Computed values

When the (100) surface of HfNi3 in Pmmn (no spin) is calculated with r2SCAN+rVV10, the γ_surf is 2.64 J/m^2.
We ran r2SCAN+rVV10 on Sc2 Se2 Te1 in #71 and found that its net magnetic moment μ is 0.00 Bohr magnetons per atom.
We ran a search for surface states (r2SCAN) on As1 N3 Th3 in #148 and found that its calculated intrusion of empty surface bands into the bulk gap is 0.00 eV, its calculated extent of occupied surface states into the band gap is 0.14 eV and its calculated total in-gap energy width of surface states is 0.14 eV.
When Te2 W1 in #31 (spin polarization neglected) is calculated with r2SCAN+D4, the density ρ is 9.15 g cm⁻³ and the DOS(E_F) is 0.124 per eV per atom. Experiment gives Te2 W1 (Pmn21) a density of 9.43 g/cm³.
We ran r2SCAN+rVV10 on Cl2 Cu2 Te1 in #2 and found that its bulk elastic modulus is 32 GPa.
We ran HSE06 on Cu2 K2 S4 Zr1 in #12 and found that its calculated bandgap is 0.76 eV.
We ran r2SCAN on the (112) surface of V20GaSi4C7 in Cmm2 and found that its γ_surf is 2.82 J/m^2.
We ran r2SCAN on Ce1 In1 Ni1 in #189 and found that its density ρ is 8.23 g cm⁻³, its E_compound − E_competing phases is -3 meV per atom, its energy of cohesion is 4.16 eV per atom and its DOS(E_F) is 1.23 per eV per atom.
We ran r2SCAN+rVV10 on Ag1 Se2 in #205 and found that its heat of formation is -0.09 eV per atom.
We ran r2SCAN on a (10-11)-oriented ordered Hf0.5Zr0.5 surface in #187 and found that its r2SCAN energy change on adsorption of H2O without dissociation is -0.98 eV.
When tetragonal InTe in I4/mcm is calculated with r2SCAN, the net magnetic moment μ is 0.00 Bohr magnetons per atom.
We ran r2SCAN+rVV10 on Mg1 O3 Sn1 in #161 and found that its shear modulus of elasticity is 100 GPa and its Young's modulus of elasticity is 252 GPa.
When a (023)-oriented Mg3 Rh1 Sn1 surface in #63 is calculated with r2SCAN, the γ_surf is 1.00 J/m^2.
We ran r2SCAN+rVV10 on Mg2 Ni1 Zn3 in #166 and found that its volume is 14.8 A^3/atom.
When Al31 Co1 in #221 is calculated with r2SCAN, the volume is 15.7 A^3/atom.
When In1 Lu2 Os1 in #123 is calculated with r2SCAN+rVV10, the net magnetic moment μ is 0.00 Bohr magnetons per atom.
When NaNb2TeSe3 in P3m1 is calculated with r2SCAN+rVV10, the interlayer sliding barrier is 1.93 meV/Å² and the sliding barrier ΔE_slide (larger value if there are two inequivalent gaps) is 1.93 meV/Å².
When a (001)-oriented Pb1 Sc1 Zr1 surface in #129 is calculated with the study of adsorption in BEEF-vdW (on RPBE's structures), the Bayesian error estimate σ for the adsorption energy of hydrogen (BEEF-vdW) is 0.10 eV.
When MnAu8 in I4/mmm is calculated with r2SCAN, the volume is 17.3 A^3/atom.
We ran the study of a defect (r2SCAN, against HSE06's band edges) on an interstitial chlorine atom in ordered GaSb0.125As0.875 in #216 and found that its defect formation enthalpy at mid-gap E_F under the growth conditions most favourable to the defect is 3.23 eV and its interstitial E_f at E_F = E_g/2 (elemental chemical potential) is 1.63 eV.
When Hg1 S2 Sr1 in #12 is calculated with HSEsol, the calculated bandgap is 3.09 eV.
When a (001)-oriented C2 Ti1 V2 surface in #71 is calculated with r2SCAN, the vacuum work function is 2.64 eV.
We ran r2SCAN, against HSE06's band edges on Ni on Al's site in Ga7AlP8 in F-43m and found that its donor ionization energy ΔE_D from the conduction band edge is 2.19 eV, its defect acceptor level above the valence band edge is 0.75 eV and its ionisation energy of the defect's deepest level with respect to the closer band edge is 0.75 eV.
When a (110)-oriented Cd1 Ge2 Mg1 P4 surface in #82 is calculated with r2SCAN, the γ_surf is 0.78 J/m^2.